Computed values

a free-standing (001) film of 3 cation layers cut from polar orthorhombic (Pca21) HfO2, polar axis c, with 1 × (OH⁻ added on the positive face and H⁺ added on the negative face) per 26 Å² cell by PBEsol on r2SCAN+rVV10 geometries (remark: not checked against measurements; the bare film is only metastable) -> total-energy change per pair of compensating surface charges, relative to the bare film, with H2O consumed (negative if favored) -3.436 eV
a free-standing (101) film of 5 cation layers cut from tetragonal (P42/nmc) Hf0.5Zr0.5O2, indexed on a 3.6 × 3.6 × 5.2 Å cell, Hf and Zr in alternate planes, with 1 HF taken up on each face per 45 Å² cell by one-shot HSE06 on r2SCAN+rVV10 orbitals and geometries (remark: not checked against measurements; the bare film is only metastable) -> mean HF uptake energy per molecule, relative to the adsorbate-free film (negative if downhill) -2.239 eV
free-standing ZrO2 slab (parent phase: non-polar orthorhombic Pbcn, orientation: (100), cation layers: 6), hkl in the 5.0 × 5.6 × 5.2 Å cell setting, 1 H2O/29 Å² adsorbed on each face by one-shot HSE06 on r2SCAN+rVV10 orbitals and geometries (remark: the same calculation in r2SCAN+rVV10 missed its lab check; the Pbcn crystal isn't quite a minimum; the bare film is only metastable) -> mean H2O uptake energy per molecule, relative to the adsorbate-free film (negative if downhill) -2.030 eV